DFT results

Task: estimate the HSE06 result for monoclinic Ca2Pd2In [C2/c].
Answer: density of states within about 0.4 eV of the Fermi level 0.336 states/eV per atom

Q: What does PBEsol give for Br substituting for Te (site 1 of 2) in monoclinic Sc4SnSbTe2 [P2/m] (with 25% bromine)?
A: The density of states within about 0.4 eV of the Fermi level is 0.460 states/eV per atom.

Task: estimate the r2SCAN+D3(BJ)-ATM result for Sn substituting for Sb in hexagonal Sc2SbSe [P-6m2] (on 1 of 12 sublattice sites).
Answer: density of states within about 0.4 eV of the Fermi level 0.463 states/eV per atom

Task: estimate the r2SCAN+SOC result for Pd substituting for Rh (next to 1 Co and 6 La) in rhombohedral La6Rh2CoPt [R3] (on 1 of 8 sublattice sites).
Answer: density of states within about 0.4 eV of the Fermi level 0.722 states/eV per atom

Task: estimate the PBEsol result for Hf substituting for Sc (next to 5 Sb and 1 Te) in orthorhombic Sc4Sb3Te [Cmmm] (on 1 of 16 sublattice sites).
Answer: density of states within about 0.4 eV of the Fermi level 0.380 states/eV per atom

Task: estimate the HSE06 result for Zr substituting for Cr in C15 TaCr2 (on 1 of 16 sublattice sites).
Answer: density of states within about 0.4 eV of the Fermi level 0.543 states/eV per atom

Q: What does LDA give for trigonal LaAlPb2 [P-3m1] (remark: doubtful: this method may have relaxed the cell to another structure than the given one)?
A: The density of states within about 0.4 eV of the Fermi level is 0.447 states/eV per atom.

Task: estimate the HSE06 result for a neutral La-site vacancy in tetragonal La2AgAu3Sn4 [P-4m2] (calculated in a cell of 30 atoms).
Answer: density of states within about 0.4 eV of the Fermi level 0.334 states/eV per atom

Q: What does PBEsol give for a neutral C-site vacancy (next to 3 Mo and 1 W) in trigonal W2MoSiC4 [P3m1] (calculated in a cell of 32 atoms)?
A: The density of states within about 0.4 eV of the Fermi level is 0.495 states/eV per atom.

Task: estimate the r2SCAN result for neutral antisite Nb on the Fe sublattice in tetragonal Nb5Fe4Si4 [I4/m] (calculated in a cell of 26 atoms).
Answer: density of states within about 0.4 eV of the Fermi level 0.604 states/eV per atom

Task: estimate the HSE06+D3(BJ) result for HfTe3 [P21/m].
Answer: density of states within about 0.4 eV of the Fermi level 0.238 states/eV per atom

Task: estimate the r2SCAN result for hexagonal Mn3Fe2Si3 [P63/mcm].
Answer: density of states within about 0.4 eV of the Fermi level 0.542 states/eV per atom, spin polarisation near the Fermi level -38.45 % and largest spin moment on one atom 2.957 μB

Q: What does BEEF-vdW give for hexagonal Nb3GaC2 [P63/mmc]?
A: The density of states within about 0.4 eV of the Fermi level is 0.315 states/eV per atom.

Q: What does MS-B86bl give for Ca2RuPt3Si4 [P-4m2]?
A: The density of states within about 0.4 eV of the Fermi level is 0.368 states/eV per atom.

Task: estimate the PBEsol result for RbAgInCl6 [C2] (remark: doubtful: the average over energy may be far from the value at the Fermi level itself, and can even change the other way).
Answer: density of states within about 0.4 eV of the Fermi level 0.337 states/eV per atom

Task: estimate the r2SCAN result for neutral antisite Ge on the In sublattice in orthorhombic Sr5InGe2 [Fmmm] (calculated in a cell of 32 atoms).
Answer: density of states within about 0.4 eV of the Fermi level 0.667 states/eV per atom

Q: What does PBEsol give for a neutral Ni-site vacancy in L12 trinickel aluminide (calculated in a cell of 32 atoms)?
A: The density of states within about 0.4 eV of the Fermi level is 1.030 states/eV per atom, the spin polarisation near the Fermi level is -19.63 %, the net spin moment of the cell is 4.345 μB and the largest spin moment on one atom is 0.248 μB.

Task: estimate the v2-sregTM result for a neutral Ti-site vacancy (site 1 of 3) in monoclinic Ti3PtSi4 [Pm] (calculated in a cell of 32 atoms).
Answer: density of states within about 0.4 eV of the Fermi level 0.552 states/eV per atom

Q: What does HSE12s give for In substituting for Zn (next to 8 Ca) in Ca6AuZn5 [C2/m] (1 in 15)?
A: The density of states within about 0.4 eV of the Fermi level is 0.523 states/eV per atom.

Q: What does PBEsol give for a neutral Cu-site vacancy (3-fold site) in tetragonal Cu8O7 [I-4m2] (calculated in a cell of 30 atoms) (remark: doubtful: it relaxed to a cell whose proportions differ from the given one's by over 8%)?
A: The density of states within about 0.4 eV of the Fermi level is 0.584 states/eV per atom, the spin polarisation near the Fermi level is -0.24 %, the net spin moment of the cell is 0.302 μB and the largest spin moment on one atom is 0.096 μB.

Q: What does HSE06 give for TiRh7 [Fm-3m]?
A: The density of states within about 0.4 eV of the Fermi level is 0.711 states/eV per atom.

Q: What does HSE06 give for P substituting for S in Pd3S [Cmcm] (1 in 8)?
A: The density of states within about 0.4 eV of the Fermi level is 0.308 states/eV per atom.

Q: What does PBEsol give for In substituting for Pt in trigonal Pt2Al3 [P-3m1] (with 5.56% indium)?
A: The density of states within about 0.4 eV of the Fermi level is 0.169 states/eV per atom.

Q: What does r2SCAN give for Pb substituting for Sn in tetragonal ZrNbSn [I4/mmm] (on 1 of 10 sublattice sites)?
A: The density of states within about 0.4 eV of the Fermi level is 0.562 states/eV per atom.

Task: estimate the LDA result for IrPtSi [P4/nmm].
Answer: density of states within about 0.4 eV of the Fermi level 0.481 states/eV per atom

Q: What does N12 give for Pb substituting for Al (next to 6 Al, 4 Ni and 4 Ru) in tetragonal RuRhNiAl3 [P4mm] (with 8.33% lead)?
A: The density of states within about 0.4 eV of the Fermi level is 0.343 states/eV per atom.

Task: estimate the HSE06 result for Ga substituting for Al (next to 9 Al and 3 Mo) in MoAl5 [R-3c] (1 in 40).
Answer: density of states within about 0.4 eV of the Fermi level 0.207 states/eV per atom

Task: estimate the r2SCAN-L result for a neutral Sn-site vacancy in hexagonal Zr5BSn3 [P63/mcm] (calculated in a cell of 36 atoms).
Answer: density of states within about 0.4 eV of the Fermi level 0.676 states/eV per atom

Task: estimate the LDA result for orthorhombic IrRhSn [Pnma].
Answer: density of states within about 0.4 eV of the Fermi level 0.672 states/eV per atom

Q: What does vdW-DF-C09 give for a neutral Si-on-Rh antisite in ScRhCuSi2 [I-4m2] (25-atom cell)?
A: The density of states within about 0.4 eV of the Fermi level is 0.463 states/eV per atom.

Task: estimate the r2SCAN result for Ge substituting for As (3-fold site) in MoNiAs [P-62m] (1 in 9).
Answer: density of states within about 0.4 eV of the Fermi level 0.665 states/eV per atom

Task: estimate the r2SCAN+D3(BJ)-ATM result for Nb substituting for Ti in 1T-titanium(IV) selenide (on 1 of 9 sublattice sites).
Answer: density of states within about 0.4 eV of the Fermi level 0.351 states/eV per atom